When a neutral F vacancy in AlSeO4F [P-1] (28-atom cell) is calculated with r2SCAN meta-GGA, the total spin moment per cell is 1 μB.
When neutral ruthenium on the iron site (Ru_Fe) (next to 4 Fe and 4 Ru) in RuFe2Ga [F-43m] (32-atom cell, from the pure elements) is calculated with r2SCAN meta-GGA, the formation enthalpy is 0.86 eV.